First-principles data

Calculations on the (110) surface of Zr4Ta2C5 (C2/m) (9.3 Å film) with hybrid DFT (HSE06) (remark: doubtful: it includes the strain energy of another functional's geometry) yield a γ_surf of 2.9 J m⁻².

Calculations on a TiCo2NiSi2(100) slab (Pmn21) (7.2 Å thick film) with hybrid DFT (HSE06) (remark: doubtful: it includes the strain energy of another functional's geometry) yield a γ_surf of 2.4 J m⁻².

Calculations on the (10-10) surface of CeBr3 (P63/m) (13.8 Å film) with DFT (PBEsol) yield a γ_surf of 0.1 J m⁻².

Calculations on the (101) surface of Zr2Ge (I4/mcm) (10.4 Å film) with DFT (r2SCAN) yield a γ_surf of 1.9 J m⁻².